Computed values

HSE06 predicts that Fe7Co2 [P-3m1, No. 164] has a net magnetization of 2.57 μB/atom. r2SCAN+D3(BJ) predicts that Sr2TeBr2 [R-3m, No. 166] has a me* of 0.60 m₀.